TASK gives an interfacial Si vacancy (V_Si) at SiO2/Si(001), model 3 (7.6 Å from interface 1 into the Si, bonded to 4 Si atoms) (remark: one site in one model; the same calculation in HSE06 missed its lab check) a 0/-1 CTL with respect to the VBM of Si of 0.47 eV and a -1/-2 CTL with respect to the VBM of Si of 0.71 eV.
r2SCAN+rVV10//rev-vdW-DF2 gives the reaction TiCpCl3(g) + 7/2 SiH2I2(g) → TiSi2(s) + 3/2 SiCl2(g) + 5/2 C2H2(g) + 7/2 H2(g) + 7 I(g) (remark: this method missed its lab check, putting depositions too far uphill) a reaction energy from total electronic energies of 21.36 eV, a ΔG_rxn (200 °C, each gas at 1 bar) of 15.33 eV, a ΔG_rxn (300 °C, each gas at 1 bar) of 14.15 eV and a ΔG_rxn (400 °C, each gas at 1 bar) of 12.97 eV.
HSE06 predicts that Gd(Mg) in MgAl2O4 spinel [Fd-3m] (each chemical potential set to the energy per atom of the pure element) (remark: a lower state may be missing; the guest's 4f shell is frozen; not checked against measurements) has an energy of defect formation with the Fermi level at the gap centre of -0.03 eV, a preferred defect charge q with the electron chemical potential at mid-gap of 1 e and an energy of formation for net charge +1 with the electron chemical potential at the VBM of -3.62 eV.
r²SCAN predicts that an O atom (bonded to 3 Ga; 3.75 Å from the defect) at interstitial H (charge -1; as H on metal; nearest metals Ga at 1.8 Å, In at 2.0 Å, In at 2.1 Å, Ga at 3.0 Å and Ga at 3.6 Å) in amorphous In-Ga oxide (In:Ga = 1:2) (remark: not checked against measurements; a learned potential made the glass; usually not the lowest form at this charge; without the cell's charged background, about 0.2 eV higher per unit of positive charge; with the core hole its sign may differ) has an O 1s XPS binding energy shift (initial-state approximation) referenced to the mean of all O sites in the defect-free film of 0.12 eV and an initial-state O 1s core-level shift (CLS) from the same atom's binding energy in the pristine structure of -0.10 eV.
binary-encounter-Bethe (BEB) theory on G0W0 levels//ωB97X-D3(BJ) gives gaseous Mo(CO)4(PF3) (name: tetracarbonyl(trifluorophosphine)molybdenum) (remark: not checked against measurements) a ⟨σ_ion v⟩ for Maxwellian electrons at kT_e = 2 eV of 8.3e-16 m³/s, a ⟨σ_ion v⟩ for Maxwellian electrons at kT_e = 3 eV of 5.1e-15 m³/s, a ⟨σ_ion v⟩ for Maxwellian electrons at kT_e = 5 eV of 2.9e-14 m³/s and a ⟨σ_ion v⟩ for Maxwellian electrons at kT_e = 10 eV of 1.5e-13 m³/s.
r2SCAN-D4//ωB97X-D3(BJ) predicts that the gas-phase protolysis Ta((CH3)3CN)(N(CH3)2)3 + CH3CH(CH3)OH → Ta(CH3CH(CH3)O)((CH3)3CN)(N(CH3)2)2 + HN(CH3)2 (remark: the same calculation in ωB97M-V missed its lab check on activation energies) has an activation enthalpy ΔH‡ at 298 K for the singlet pathway from isolated reactants of -37.6 kJ mol⁻¹.
DD-PBE0 on HSE06 geometries gives the Si(Al)–Si(Al) center in θ-Al2O3 [C2/m] (charge +1, spin 1/2, on the Al site with 4 O at a mean 1.77 Å and the Al site with 4 O at a mean 1.77 Å, about Cs symmetry, nucleus: Al with 6 O at 1.86 to 2.00 Å, 3.31 Å from the atom with the most spin) (remark: this charge is never the stable one; the isotropic part lacks core polarization) an a_iso(²⁷Al) of 68.4 MHz and a ²⁷Al anisotropic hyperfine constant b (A∥ = a + 2b) of 4.07 MHz.
r2SCAN+rVV10 predicts that the reaction GeH4(g) → GeH3* + H* (dissociative adsorption; GeH3 goes to the B atom and H to the Ge atom) at the two atoms of one dimer (bare Ge and bare B) on bare germanium (001) wafer surface, 2×1 reconstructed (2.56 nm² simulation cell) (remark: one fragment hasn't reached its own site; other bonds change too) has a ZPE correction to the reaction energy, separated reactants → product of 0.01 eV.
r²SCAN predicts that F hopping between interstitial positions in MoC [P-6m2] (fluorine substitutes for and ejects a lattice carbon atom during migration, bottleneck saddle for 3D percolation, 4 Mo and 3 C around F, host C pushed off the lattice sites) has a q_Bader(F) of -0.76 e and a F Bader volume of 7.1 Å³.
r²SCAN predicts that a Ga atom (bonded to 4 O; 3.52 Å from the defect) at an O vacancy holding one H (charge -1; as H on metal; the missing O was bonded to 1 In and 2 Ga; nearest metals In at 1.9 Å, Ga at 2.0 Å, Ga at 2.8 Å, Ga at 3.5 Å and Ga at 3.6 Å) in non-crystalline In-Ga oxide of metal composition In:Ga = 1:5 (remark: not checked against measurements; a learned potential made the glass; it may ionize in a larger cell; metals trap two of the electrons, and in HSE06 such forms are almost never as stable as charge +1; without the cell's charged background, about 0.2 eV higher per unit of positive charge; with the core hole its sign may differ) has a Ga 1s XPS binding energy shift (initial-state approximation) referenced to the mean of all Ga sites in the defect-free film of -0.23 eV and an initial-state Ga 1s core-level shift (CLS) from the same atom's binding energy in the pristine structure of -0.05 eV.
r²SCAN predicts that an O atom (bonded to 2 In and 2 Zn; 3.06 Å from the defect) at an O vacancy (charge 0; the missing O was bonded to 1 In and 2 Zn; nearest metals Zn at 1.6 Å, Zn at 1.6 Å, In at 1.9 Å, Zn at 3.3 Å and Zn at 3.4 Å) in non-crystalline In-Zn oxide of metal composition In:Zn = 1:2 (remark: not checked against measurements; a learned potential made the glass; with the core hole its sign may differ) has an O 1s XPS binding energy shift (initial-state approximation) referenced to the mean of all O sites in the defect-free film of 0.23 eV and an initial-state O 1s core-level shift (CLS) from the same atom's binding energy in the pristine structure of 0.08 eV.
harmonic transition-state theory on r2SCAN+rVV10//rev-vdW-DF2 gives the decomposition of CH3CH2I* into CH2CH2I* and H* over Rh(111) with MeCp preadsorbed at 1.9 × 10¹⁴ cm⁻² (periodic surface cell of 1.57 square nanometres) (remark: the same calculation in rev-vdW-DF2 missed its lab check on clean surfaces' barriers; any barrier to entering the layer is left out; only an estimate, as no saddle converged; the slab's lower magnetic state isn't used; may be too fast, as any rise to the separated fragments isn't counted; a reactant or product has no intact minimum; further bonds break past the saddle) a common logarithm of the reaction probability per surface collision from the gas phase at 300 °C, layer blocking not included of 0.0.
binary-encounter-Bethe (BEB) theory on G0W0 levels//ωB97X-D3(BJ) predicts that gaseous BMe2(NSi2H6) (name: (disilylamino)dimethylborane) (remark: not checked against measurements) has a total cross section for ionization by electron impact at 12 eV of 0.293 Å², a total cross section for ionization by electron impact at 15 eV of 2.36 Å², a total cross section for ionization by electron impact at 20 eV of 7.12 Å², a total cross section for ionization by electron impact at 30 eV of 13.6 Å², a total cross section for ionization by electron impact at 50 eV of 18.3 Å² and a total cross section for ionization by electron impact at 70 eV of 19.0 Å².
harmonic transition-state theory on rev-vdW-DF2 predicts that the reaction CH3CH(CH3)OH* → CH3C(CH3)OH* + H* on Ir(111) precovered with 2.9 CH2CHCH2 per nm² (1.03 nm² cell) (remark: this method missed its lab check on clean surfaces' barriers; the layer rearranges into a higher form than its reference, and a lower one may exist; may be too fast, as any rise to the separated fragments isn't counted) has a log10 of the forward rate constant in s⁻¹ at 200 °C of 2.8, a log10 of the forward rate constant in s⁻¹ at 300 °C of 4.6, a log10 of the forward rate constant in s⁻¹ at 400 °C of 5.9 and a common logarithm of the reaction probability per surface collision from the gas phase at 300 °C, layer blocking not included of -7.5.
LAK on r2SCAN geometries gives an O atom (of a hydroxyl; neighbours Ga at 1.84 Å (which has 4 O), Ga at 1.93 Å (5 O); H at 1.008 Å; 1.01 Å from the defect) at interstitial H (charge +1; as a hydroxyl; nearest metals Ga at 2.3 Å, Ga at 2.5 Å, Ga at 2.5 Å, Ga at 2.7 Å and Zn at 2.8 Å) in non-crystalline Ga-Zn oxide of metal composition Ga:Zn = 2:1 (remark: such values missed their lab check; a learned potential made the glass; includes a lasting rearrangement of the glass) an oxygen-17 quadrupolar coupling C_Q of 6.10 MHz and a quadrupolar asymmetry of 0.52.
HSE06 ΔSCF gives an O atom (bonded to 1 H at 0.97 Å, 3 Zn at 2.07 to 2.27 Å and 1 In at 2.39 Å; bonded to the added H; 7.0 Å into the amorphous InGaZn4O7 from the interface) at N on O's site with added H (charge +5; spin moment 1 μB; 6.7 Å into the amorphous InGaZn4O7 from the interface) in a stack of non-crystalline Al2O3 layer over a non-crystalline InGaZn4O7 underlayer (remark: atoms' shifts narrowly missed their lab check; one small model of the interface; the mean of any spin-split line; includes a wider rearrangement of the stack; an unsure alignment; atoms move off their sites) an O 1s core-level shift with respect to the mean binding energy in the interior of a-InGaZn4O7 without the defect of 2.17 eV.
LAK on r2SCAN geometries predicts that a Zn atom (bonded to 5 O at 1.89 to 2.35 Å) in a-In–Ga–Zn–O with cation ratio In:Ga:Zn = 5:1:6 (pristine, quenched model 7) (remark: such values missed their lab check; a learned potential made the glass) has a ⁶⁷Zn quadrupolar coupling constant C_Q of -30.1 MHz.
HSE06 ΔSCF on r2SCAN+rVV10 geometries gives a surface Si atom (bonded to 3 Ge, and to C of the adsorbate; 0.4 Å below the adsorbate-free surface's top heavy atom) beside reacted AlMe2(OiPr) (split into C4H10AlO (on Ge and Si) and CH3 (on Si)) on adsorbate-free (100) surface of Si0.5Ge0.5 with p(2×2)-ordered tilted dimers (coverage 0.82 × 10¹⁴ cm⁻²) (remark: its lab check passed, but had no case like this; one random arrangement of the alloy; other products may be lower) an EB(Si 2p3/2) (adsorbate-free surface E_vac = 0, calibrated to one experimental line) of 104.43 eV and an EB(Si 2p3/2) − EB(substrate Si 2p3/2) of 0.21 eV.
HSE06//r2SCAN+rVV10 gives the reaction OH(surface) + HF(g) → F(surface) + H2O(g) on rearranged form of hydroxylated tetragonal SrTiO3(001), SrO-ended, with OH that bridge two Sr and lattice OH, after replacing 3.3 OH per nm² by F (1.21 nm² cell) (remark: not checked against measurements) a ΔEr averaged over coverage from 0 to this value of -0.79 eV and an average reaction energy from 1.7 per nm² to this coverage of -0.78 eV.
r2SCAN on r2SCAN+rVV10 geometries gives one Ar atom in a-LaAlO3 (remark: not checked against measurements; a learned potential made the glass; in some cells one of the path's saddles is unconfirmed, so the barrier may be too low) a median percolation barrier for permeation through 5 glass cells, each measured from the free gas of 3.61 eV.
r2SCAN on HSE06 geometries predicts that Sr on Zr's site next to Ta on Zr's site in monoclinic ZrO2 [P21/c] (charge 0, spin 1/2, about C1 symmetry, nucleus: Zr with 7 O at 2.04 to 2.24 Å, 3.13 Å from the atom with the most spin) (remark: this charge is never the stable one; the isotropic part is numerically unsure by about 3 MHz; the isotropic part lacks core polarization; in a test radical the isotropic part was over 25% off the all-electron value) has a ⁹¹Zr isotropic hyperfine coupling constant of 4.41 MHz.
harmonic transition-state theory on RPBE//rev-vdW-DF2 predicts that the reaction SiH2Cl2* → SiHCl2* + H* on Si-terminated IrSi(011) (axes b < a < c) precovered with 8.9 Cl per nm² (periodic surface cell of 1.57 square nanometres) has a common logarithm of the reaction probability per surface collision from the gas phase at 300 °C, layer blocking not included of -24.4.
LAK + Landauer transport predicts that silver at the symmetric [-111] tilt boundary Σ7 (321) of bcc molybdenum (substitutional (Mo replaced), solute loading 2.69 atoms per nm²) (remark: the same calculation in r2SCAN missed its lab check on pure metals' clean boundaries; the solute changed the boundary's structure; may not be converged) has a ΔγGB (specific resistance change from the clean GB) of 0.14 fΩ m², an areal resistance of 0.942 fΩ m², an average probability of electron reflection of 51.9 % and a Landauer conductance divided by cross-sectional area of 0.5510 ×10¹⁵ S/m².
B3LYP-D4/C-PCM gives the intermediate in the aqueous oxidation of the Si-H bond of SiH(NH2)2-H (a cluster model of hydrogen-rich nitride or polysilazane) by peracetic acid (3 further explicit waters, etchant at 1 mol/L, multistep oxidation; at this point: adduct) a Si-H bond distance (bond to the leaving group) of 1.486 Å, a silicon–oxygen distance in the new bond of 1.818 Å and an angle subtended at the central atom by the added group and the leaving group of 83 deg.
LAK on r2SCAN+rVV10 geometries gives 2H-WS2 (P63/mmc) containing 2.3×10²¹ cm⁻³ substitutional F_S defects (6.25% of S sites) (bulk, supercell with neutral dopants, fixed undoped r2SCAN+rVV10 lattice, Wyckoff site symmetry m, spin-orbit coupling omitted) (remark: not checked against measurements; another form is close in energy, and other methods may prefer it) a shift on doping of the fourth-lowest level into which the conduction band edge splits (majority spin) of 0.258 eV and a spectral weight of the fourth-lowest level into which the conduction band edge splits (majority spin) of 22 %.
rev-vdW-DF2 predicts that an ordered monolayer of the sulfonic acid C4H10O3S (R-SO3H → RSO3* + H*, R = butyl, H* on a surface anion) on uncoated AlN(10-10) substrate (remark: this kind of calculation missed its lab check) has a most favourable monolayer density in terms of energy per molecule (of 2.59, 3.24 and 4.32) of 3.24 molecules/nm².
PBE0-D3(BJ)//ωB97X-D3(BJ) gives the gas-phase dissociative electron attachment e⁻ + Pt(OH)(dmap) → Pt(OH) + dmap⁻ (dmap: 1-dimethylamino-2-propoxo) (remark: not checked against measurements) a 0 K thermochemical limit for the reaction of 2.32 eV.
r2SCAN+rVV10 predicts that Cd-doped wurtzite ZnO with Cd on 25% of cation sites ((0001) layer under equibiaxial strain of -1%, one Zn36Cd12O48 special quasi-random cell, domain-wall-free polarity inversion through the h-BN-like layered structure) has a volume per cation at the transition state of 22.00 Å³, a ratio of lattice constants c/a at the transition state of 1.432 and a calculated energy band gap (at the transition state) of 1.21 eV.
CCSD(T)//ωB97X-D3(BJ) predicts that the I-loss channel forming FeI(CO)2⁻ in DEA to gaseous FeI2(CO)2 (remark: not checked against measurements; a large triples correction; a ground state's spin is unsure) has a 0 K thermochemical limit for the reaction of -0.20 eV.
r2SCAN+rVV10 predicts that the reaction H2S(g) → S(surface) + H2(g) on initially bare 4H-SiC(11-20), after adsorbing 0.9 S per nm² (1.07 nm² cell) (remark: this method missed its lab check on metals) has a ΔEr averaged over coverage from 0 to this value of -1.28 eV.
r2SCAN+rVV10 predicts that a neutral As atom on Si's site in clean Si(001)-2×1, strained by −1.5% in its plane (computational cell spanning 2.29 nm^2) (remark: a carrier lies partly on the slab's underside) has a change in the cell's outward dipole (with As in the top atomic layer, from the slab with As in the ninth atomic layer) of 0.65 e Å, a change in the cell's outward dipole (with As in the second atomic layer, from the slab with As in the ninth atomic layer) of 0.40 e Å, a change in the cell's outward dipole (with As in the third atomic layer (between the dimer rows), from the slab with As in the ninth atomic layer) of 0.55 e Å, a change in the cell's outward dipole (with As in the third atomic layer (under a dimer row), from the slab with As in the ninth atomic layer) of 0.56 e Å, a change in the cell's outward dipole (with As in the fourth atomic layer (between the dimer rows), from the slab with As in the ninth atomic layer) of 0.47 e Å and a change in the cell's outward dipole (with As in the fourth atomic layer (under a dimer row), from the slab with As in the ninth atomic layer) of 0.51 e Å.
r2SCAN+rVV10 predicts that Ca on Zn's site in ZnTe [F-43m] has a Bader charge of the Ca atom in charge state 0 of 1.42 e.